{"compound": "CH3NH(a) → CH2NH(a) + H(a) on Al3Sc(111)-Al/Sc", "method": "rev-vdW-DF2", "length of the breaking C-H bond in the transition state [Å]": 1.80, "magnitude of the imaginary frequency at the transition state in the rigid-slab approximation [cm⁻¹]": 694, "net charge on the adsorbate at the saddle point (Bader partitioning) [e]": -1.32, "zero-point vibrational energy correction to the forward reaction barrier [eV]": -0.19}
{"compound": "β-Ga2O3", "system": "Cr_{Ga}, charge +1, spin 1, on the Ga site with 6 O at a mean 2.00 Å, about Cs symmetry, nucleus: Ga with 4 O at 1.83 to 1.89 Å, 3.44 Å from the atom with the most spin, mean of 2 alike", "method": "HSE06", "remark": "the isotropic part lacks core polarization", "gallium-69 hyperfine parameter along the principal axis of weakest coupling [MHz]": 3.84, "gallium-69 hyperfine parameter along the principal axis of second-strongest coupling [MHz]": 4.01, "⁶⁹Ga principal hyperfine coupling constant (largest in magnitude) [MHz]": 5.80}
{"compound": "clean ruthenium (0001) surface", "system": "reaction Hf(NEtMe)4 → C12H31HfN4* + H* (by C-H scission; Hf(NEtMe)4 = tetrakis(ethylmethylamido)hafnium) at a full inhibitor layer of trimethoxy(propyl)silane (bound by Si(nPr)(OMe)3 → SiC6H15O3* + ½ H2; 1.9 per nm²), less one molecule per cell,, 1.57 nm² cell, gas at 10 Pa", "method": "transition-state theory on rev-vdW-DF2//r²SCAN+rVV10", "remark": "not checked against measurements; with estimated vibrations", "activation energy of the reaction from the adsorbed state, from the local Arrhenius slope at 250 °C [eV]": 0.96, "log10 of the forward rate constant from the adsorbed state (s⁻¹) at 250 °C": 3.9, "common logarithm of the rate coefficient for the reverse process (per second) at 250 °C": 5.2, "base-10 logarithm of the reactive sticking coefficient, 250 °C": -3.7}
{"compound": "FeSi-type RuSi", "space_group": "P2_13, No. 198", "system": "B_{i}, in the growth that favours it most, with chemical potentials relative to the elements of -0.06 eV for B", "method": "r²SCAN with HSE06 band edges", "remark": "an unsure finite-size correction; a lower state may be missing; not checked against measurements", "defect formation energy at the valence band maximum (q = +3) [eV]": 1.43, "defect formation energy E^f for a mid-gap Fermi level [eV]": 2.54}
{"compound": "RhSi", "space_group": "Pnma, No. 62", "system": "Cu_{Si}", "method": "PBEsol", "remark": "not checked against measurements", "ΔEf relative to the most stable Cu site (Rh-rich limit set by E_f = 0 for a native defect) [eV]": 0.00, "ΔEf relative to the most stable Cu site (Si-rich limit set by E_f = 0 for a native defect) [eV]": 3.54, "formation energy above that of the most favorable Cu site, for chemical potentials at the middle of their allowed range [eV]": 0.53}
{"compound": "gas-phase reaction PI → P + I", "method": "ωB97M-V//PBE0-D3(BJ)", "bond-breaking enthalpy at 298 K [kJ/mol]": 205.2, "ΔG (298 K, 1 bar) [kJ/mol]": 179, "ΔG (500 K, 1 bar) [kJ/mol]": 161, "ΔG (700 K, 1 bar) [kJ/mol]": 142}
{"compound": "zinc-blende CdS", "system": "W_{Cd}", "method": "HSE06", "zero-phonon energy for hole capture at a centre of charge +1 [eV]": 1.79, "Franck-Condon shift dFC for capture of a hole by a center of charge +1 [eV]": 0.50, "mean phonon energy of the q → q + 1 hole-capture transition with q = +1 [meV]": 35, "lower bound on the Huang–Rhys factor S for hole capture in charge state +1": 14.5, "classical barrier for nonradiative hole capture in charge state +1 [eV]": 0.83, "luminescence band maximum for radiative capture of a hole by the defect with charge +1 [eV]": 1.29}
{"compound": "a-Si3N4 slab terminated by NH2 (4.3 nm⁻²) and NH (4.3 nm⁻²)", "system": "reaction [C2H3O2]* + MoOF4 → F* + [C2H3O2]MoOF3 at a full inhibitor layer of acetic acid (bound by AcOH + NH2* → C2H3O2* + NH3; 4.3 per nm²), less one molecule per cell,, 1.16 nm² cell, gas at 10 Pa", "method": "transition-state theory on r²SCAN+rVV10", "remark": "not checked against measurements; from a constrained structure, not a true saddle; its edge-sharing tetrahedra may be unusually reactive; one patch of a glass that a learned potential made; the slab has a lower form; with estimated vibrations", "log10 of net reaction events per site per second at 250 °C, disregarding competing reactions": -5.3, "log10 of net reaction events per site per second at 400 °C, disregarding competing reactions": -4.0, "log10 of net reaction events per site per second at 550 °C, disregarding competing reactions": -3.2}
{"compound": "Al adatom on freestanding pristine 1H-WSe2 monolayer, biaxially stretched by 2%", "method": "RPBE on r²SCAN+rVV10 geometries", "remark": "the same calculation in r2SCAN+rVV10 missed its lab check", "adsorption energy at the most stable site, relative to the isolated atom (positive = bound) [eV]": 0.64}
{"compound": "the reaction CH3NCH* → CH3N* + CH* on Si-terminated CoSi2(111)", "method": "rev-vdW-DF2", "length of the breaking C-N bond in the transition state [Å]": 2.32, "magnitude of the imaginary frequency at the transition state in the rigid-slab approximation [cm⁻¹]": 165, "net charge on the adsorbate at the saddle point (Bader partitioning) [e]": -1.85, "zero-point vibrational energy correction to the forward reaction barrier [eV]": -0.09}
{"compound": "TiF adsorbed on N/Ti-terminated TiN(100)", "method": "RPBE//rev-vdW-DF2", "remark": "the same calculation in rev-vdW-DF2 missed its lab check", "formation energy (reference species: Ti(s), HF(g), H2(g)) [eV]": -0.28}
{"compound": "magnesium–sulfur neutral-atom pair in isolation", "system": "lowest electronic state found, relative to the separate atoms", "method": "scalar-relativistic CCSD(T)", "remark": "not checked against measurements", "potential energy of interaction with the atoms 0.9 Å apart [eV]": 72.93, "potential energy of interaction with the atoms 1 Å apart [eV]": 49.57, "potential energy of interaction with the atoms 1.1 Å apart [eV]": 34.42, "potential energy of interaction with the atoms 1.2 Å apart [eV]": 23.83, "potential energy of interaction with the atoms 1.3 Å apart [eV]": 15.99, "potential energy of interaction with the atoms 1.4 Å apart [eV]": 10.11}
{"compound": "Si(100)-(2×1), with one NH2 and one H on each dimer, and every NH2 on the same side of the row", "system": "band of the Si-N stretch of NH2 bonded to Si (mixed with the motion of the slab's own bonds; one mode per cell) at the reacting site after the step N-H* + MoO2Cl2 → N-MoO2Cl* + HCl, 1.2 nm² cell", "method": "rev-vdW-DF2", "remark": "the product may have lower forms", "average length of the bonds undergoing the stretching vibration [Å]": 1.776}
{"compound": "CCCCC on the Al-terminated (100) surface of RuAl", "method": "RPBE//rev-vdW-DF2", "remark": "the same calculation in rev-vdW-DF2 missed its lab check", "formation energy referenced to gas-phase CH4 and H2 [eV]": 10.39}
{"compound": "substitutional As on one Si site 2.5 Å below the Si-terminated (112) surface of tetragonal MoSi2", "method": "BEEF-vdW on rescaled rev-vdW-DF2 geometries", "remark": "the same calculation in rev-vdW-DF2 missed its lab check on pure metals", "formation energy of substitutional As at the Si site relative to AsH3(g) − 3/2 H2(g) and Si(s) [eV]": 0.11, "E_segr from a like site at 4.4 Å depth to this site (negative if exothermic) [eV]": 0.10}
{"compound": "gas-phase dissociative ionization e⁻ + SeH(NMe2) → Se(NMe2) + H⁺ + 2 e⁻", "method": "PBE0-D3(BJ)//ωB97X-D3(BJ)", "remark": "not checked against measurements", "0 K thermochemical threshold energy [eV]": 16.24}